Calculated properties

r2SCAN+rVV10 predicts that the (100) face of tsumgallite (GaO(OH)) has a depth of the conduction band minimum below the vacuum level in semilocal DFT of 3.53 eV and a semilocal IP of 7.90 eV.
r²SCAN gives the (111) surface of Y3U2O10 [C2/m] a depth of the conduction band minimum below the vacuum level in semilocal DFT of 4.65 eV and a semilocal IP of 5.00 eV.
r2SCAN+rVV10 gives the (011) face of orthorhombic BaY<sub>2</sub>ZnO<sub>5</sub> (barium yttrium zinc oxide) [Pnma] (remark: about 0.4 eV more on a face of like energy) a depth of the conduction band minimum below the vacuum level in semilocal DFT of 1.01 eV and a semilocal IP of 4.63 eV.
r2SCAN+rVV10 predicts that the (100) face of cubic KBaBiWO<sub>6</sub> [F-43m] (remark: about 1.9 eV more on a face of like energy; a learned potential puts a cut that couldn't be used 0.07 J/m² lower; the crystal distorts in a learned potential) has a depth of the conduction band minimum below the vacuum level in semilocal DFT of 1.35 eV and a semilocal IP of 3.58 eV.
r2SCAN+rVV10 gives the (001) face of β-Ba<sub>2</sub>TiO<sub>4</sub> (remark: about 1.0 eV more on a face of like energy) a depth of the conduction band minimum below the vacuum level in semilocal DFT of -0.35 eV and a semilocal IP of 4.43 eV.
r2SCAN+rVV10 predicts that the (110) face of pyrochlore Cd<sub>2</sub>Nb<sub>2</sub>O<sub>7</sub> (remark: a learned potential puts a cut that couldn't be used 0.19 J/m² lower; the crystal distorts in a learned potential) has a depth of the conduction band minimum below the vacuum level in semilocal DFT of 5.15 eV and a semilocal IP of 7.69 eV.
r²SCAN predicts that the (110) face of orthorhombic Pb<sub>2</sub>Sb<sub>2</sub>O<sub>7</sub> [Ima2] has a depth of the conduction band minimum below the vacuum level in semilocal DFT of 2.77 eV and a semilocal IP of 5.25 eV.
r2SCAN+rVV10 gives the (001) surface of BiGaSe [Pnma] a depth of the conduction band minimum below the vacuum level in semilocal DFT of 4.26 eV and a semilocal IP of 5.04 eV.